First-principles data

HSE06 ΔSCF on r2SCAN+rVV10 geometries gives a surface Hf atom (bonded to 6 O, and to C of the adsorbate; 1.1 Å below the adsorbate-free surface's top heavy atom) beside intact adsorbed CO on bare (-111) surface of monoclinic HfO2 (at a coverage of 0.76/nm²) (remark: its lab check passed, but had no case like this; less sure for a transition metal in a compound) a Hf 4f7/2 BE shift from the substrate signal of 0.29 eV.